B3LYP-D4/C-PCM with no outer waters run on aqueous species HfF3(OH)3²⁻, octahedrally coordinated, singlet spin state finished: r(Hf–F) = 2.062 Å, Hf–O(hydroxide) bond distance = 2.088 Å